## CsAu3Te2 (space group P-3m1, no. 164)
PBEsol results
bulk modulus: 12 GPa